Simulation summary

Calculations on a substitutional Si impurity at the O site in pyrite-type SnO2 in Pa-3 (on 1 of 16 sublattice sites) with SevenNet-l3i5 (machine-learned potential) yield a substitution energy E_sub of 5.01 eV.

Calculations on a substitutional Al impurity at the Hg site in MgCd2HgTe4 in I-42m (on 1 of 4 sublattice sites) with PBEsol (remark: doubtful) yield a substitution energy E_sub of 0.22 eV.

With HSE06, we obtain for a substitutional Ba impurity at the Sr site in SrRh2B2 in Fddd (on 1 of 8 sublattice sites) a substitution energy E_sub of 0.64 eV.

With r²SCAN+SOC, we obtain for a substitutional Sn impurity at the Si site (site 1 of 2) in Ge3Si2 in I-4m2 (on 1 of 20 sublattice sites) (remark: doubtful: it includes the strain energy of another functional's geometry) a substitution energy E_sub of 0.30 eV.

Calculations on a substitutional Ge impurity at the Ga site in LaY2Ga6 in P-31m (on 1 of 18 sublattice sites) with PET-MAD-S 1.6 (machine-learned potential) yield a substitution energy E_sub of -0.02 eV.

Calculations on a substitutional Mo impurity at the vanadium site in NbVCu2Ge4 in P4mm (on 1 of 4 sublattice sites) with r²SCAN+rVV10+SOC (remark: doubtful: it includes the strain energy of another functional's geometry) yield a substitution energy E_sub of 0.39 eV.

With PET-OMAD-S (machine-learned potential), we obtain for a substitutional Na impurity at the Sr site (9-fold site) in Sr5Ag2In in Fmmm (on 1 of 20 sublattice sites) a substitution energy E_sub of 0.47 eV.

With WC, we obtain for a substitutional Ag impurity at the Mo site in majindeite (Mg2Mo3O8) (on 1 of 6 sublattice sites) (remark: doubtful: it includes the strain energy of another functional's geometry) a substitution energy E_sub of 5.31 eV.

With WC, we obtain for Cd substituting for Nb in cubic perovskite BaNbO3 in Pm-3m (1 in 8) (remark: doubtful: it includes the strain energy of another functional's geometry) a substitution energy E_sub of 3.65 eV.

With PET-OMat-S (machine-learned potential), we obtain for a substitutional Pb impurity at the Nb site in delta′-NbN in P6_3/mmc (on 1 of 18 sublattice sites) a substitution energy E_sub of 5.51 eV.

Calculations on a substitutional Al impurity at the Sn site (next to 6 Se) in Sn2Ge2S3Se5 in P3m1 (on 1 of 6 sublattice sites) with rMS-RPBEl (remark: doubtful: it includes the strain energy of another functional's geometry) yield a substitution energy E_sub of -0.90 eV.

With PBEsol, we obtain for Rh substituting for Ir in CaIrO3 in P6322 (1 in 6) a substitution energy E_sub of -0.42 eV.

With optPBE-vdW, we obtain for P substituting for N in Ca4Pd2N in I4/mmm (1 in 5) (remark: doubtful: it includes the strain energy of another functional's geometry) a substitution energy E_sub of 1.35 eV.

Calculations on Sb substituting for Sn (site 2 of 3) in SnGe in P-1 (1 in 12) with PET-MAD-S 1.6 (machine-learned potential) yield a substitution energy E_sub of 0.26 eV.

With r²SCAN, we obtain for a substitutional Al impurity at the Pt site in a sheet of PtSe2 (on 1 of 12 sublattice sites) a substitution energy E_sub of -0.48 eV.

Calculations on Mg substituting for In in Ir3InB in R-3m (1 in 7) with MACE-MPA-0 (machine-learned potential) yield a substitution energy E_sub of -1.10 eV.

With PBEsol, we obtain for a substitutional Li impurity at the Au site (next to 5 Au, 4 Ca and 1 Sc) in CaScAu4 in P4/mmm (on 1 of 16 sublattice sites) a substitution energy E_sub of 0.34 eV.

Calculations on a substitutional Hf impurity at the Y site in Y3Ni6Al2 in Im-3m (on 1 of 12 sublattice sites) with PBEsol yield a substitution energy E_sub of 0.03 eV.

With r²SCAN+rVV10+SOC, we obtain for a substitutional Ga impurity at the Hg site in Ag2HgSiS4 in Pmn2_1 (on 1 of 4 sublattice sites) (remark: doubtful: it includes the strain energy of another functional's geometry) a substitution energy E_sub of -0.22 eV.

Calculations on a substitutional Pd impurity at the Co site (13-fold site) in Ti5Co3 in P4/mmm (on 1 of 12 sublattice sites) with PBEsol yield a substitution energy E_sub of 0.01 eV.

Calculations on Pd substituting for Pt (site 2 of 2) in PtSi3As2 in P1 (1 in 6) with r²SCAN+SOC (remark: doubtful: it includes the strain energy of another functional's geometry) yield a substitution energy E_sub of 0.94 eV.

With rev-vdW-DF2, we obtain for a substitutional Pt impurity at the Rh site (next to 10 Ir and 2 Rh) in Ir5Rh3 in Cmmm (on 1 of 12 sublattice sites) (remark: doubtful: it includes the strain energy of another functional's geometry) a substitution energy E_sub of 0.28 eV.

With PBEsol, we obtain for a substitutional Sc impurity at the Co site in C15 TiCo2 (on 1 of 16 sublattice sites) a substitution energy E_sub of 1.37 eV.

With AM05, we obtain for a substitutional Cu impurity at the Zn site (next to 3 Hf, 8 Ni and 3 Zn) in HfNi3Zn2 in P-3m1 (on 1 of 12 sublattice sites) (remark: doubtful: it includes the strain energy of another functional's geometry) a substitution energy E_sub of 0.41 eV.

With r²SCAN, we obtain for a substitutional Na impurity at the K site in tetragonal KNbO3 (on 1 of 8 sublattice sites) a substitution energy E_sub of 0.31 eV.

Calculations on a substitutional Ge impurity at the In site in Ti3In in Pm-3m (on 1 of 8 sublattice sites) with rev-vdW-DF2 yield a substitution energy E_sub of -0.95 eV.

With LDA, we obtain for Pb substituting for Ga (site 2 of 2) in InGaSe2 in Pmm2 (1 in 8) (remark: doubtful: it includes the strain energy of another functional's geometry) a substitution energy E_sub of 1.35 eV.

With AM05, we obtain for a substitutional Cd impurity at the Al site in B8 AlAs (on 1 of 24 sublattice sites) (remark: doubtful: it includes the strain energy of another functional's geometry) a substitution energy E_sub of 1.08 eV.

Calculations on a substitutional N impurity at the C site in Mn2ZnC in R-3m (on 1 of 7 sublattice sites) with PBEsol yield a substitution energy E_sub of -0.91 eV.

Calculations on a substitutional Mn impurity at the Ru site in Ta2CrRu in Fm-3m (on 1 of 8 sublattice sites) with PBEsol yield a substitution energy E_sub of 0.27 eV.

With r²SCAN, we obtain for a substitutional In impurity at the Ge site (site 4 of 6) in SnGe11 in C2 (on 1 of 22 sublattice sites) a substitution energy E_sub of 0.55 eV.

With PBEsol, we obtain for a substitutional Cd impurity at the Mg site (site 2 of 3) in Ba2Mg4GaSn3 in C222 (on 1 of 12 sublattice sites) a substitution energy E_sub of 0.19 eV.